formula  space group  case  theory  remark  result
CaGa2Sn  Pnma  -  PBEsol  -  wavenumber of the lowest-lying optical phonon at the Brillouin zone centre (negative if imaginary) 37.11 cm⁻¹
LaRhGa4Si2  P4/mmm  -  rev-vdW-DF2  -  density of states within about 0.4 eV of the Fermi energy 0.347 states/eV per atom
CaGeSeO6  P312  -  PBEsol  -  calculated lowest direct band-gap energy E_dir 3.092 eV
SrMg2As2  P-3m1  (10-11) face, 6.8 Å film  PBEsol  -  surface energy γ 0.55 J m⁻²
Hf2CoSi2  C2/m  bismuth incorporated on the silicon sublattice (next to 3 Co, 5 Hf and 1 Si), 1 in 12  SG4  -  density of states within about 0.4 eV of the Fermi energy 0.579 states/eV per atom
LaRhSb2  P4/nmm  (1 0 0) face, 13.1 Å film  r2SCAN  -  workfunction 3.67 eV
HfZrCN  P3m1  oxygen incorporated on the nitrogen sublattice (site 1 of 3), 1 in 9  PBEsol  -  energy of substitution -1.39 eV
Fe5Al3B2  P4/mbm  neutral Al vacancy (15-fold site), 40-atom cell  PBEsol  doubtful  total magnetic moment per cell 17.96 Bohr magnetons